Calculated properties

When HfN(10$\bar{1}$0) [P6$_3$/mmc] (8.1 Å slab) is calculated with SevenNet-0 (machine-learned potential), the surface energy is 1.95 J/m2. When pyrite-type PdSe$_2$(110) (9.0 Å slab) is calculated with optB88-vdW (remark: doubtful: it includes the strain energy of another functional's geometry), the surface energy is 0.74 J/m2. When In$_2$AlP$_3$(100) [Imm2] (8.1 Å slab) is calculated with PBE+D3(BJ) (remark: doubtful: it includes the strain energy of another functional's geometry), the surface energy is 0.93 J/m2. When HfNbCN(11$\bar{2}$0) [R3m] (8.0 Å slab) is calculated with PET-OMat-S (machine-learned potential), the surface energy is 2.67 J/m2.